hexagonal FeCo$_{2}$ (P$\bar{6}$m2, no. 187) (under 12 GPa) was studied in SevenNet-0 (machine-learned potential), where its volume equals 10.2 Å³/atom.
trigonal ScInGa$_{2}$O$_{6}$ (P$\bar{3}$m1, no. 164) was studied in DFT (PBE), where its volume equals 11.7 Å³/atom.
Within r2SCAN meta-GGA, AlSb (biaxially strained by +4.5% in the (111) plane, cell otherwise fixed) is found to have an energy relative to the unstrained cell of 45.07 meV/atom and a mean in-plane stress, positive in tension of 5.112 GPa.
Within DFT (PBE), tetragonal K4PtNiH4 (P4/mmm) is found to have a volume of 20.7 Å³/atom.